Computed values

Calculations on Ti3P (space group P42/n) with r²SCAN yield an elastic modulus c11 of 266 GPa, an elastic modulus c12 of 99.5 GPa, an elastic modulus c13 of 87.7 GPa, an elastic modulus c33 of 268 GPa, an elastic modulus c44 of 85.1 GPa and an elastic modulus c66 of 90.7 GPa. Calculations on Co4Ga (space group P-1) with r²SCAN yield an elastic modulus c45 of -8.8 GPa, an elastic modulus c46 of 50.6 GPa and an elastic modulus c56 of 0.8 GPa. With r²SCAN, we obtain for PtIn4 (space group P4/mmm) an elastic modulus c11 of 99.0 GPa, an elastic modulus c12 of 35.5 GPa, an elastic modulus c13 of 56.5 GPa, an elastic modulus c33 of 129 GPa, an elastic modulus c44 of 8.0 GPa and an elastic modulus c66 of 30.8 GPa. Calculations on MnTiF6 (space group R-3) with r2SCAN+U yield an elastic modulus c15 of -5.5 GPa.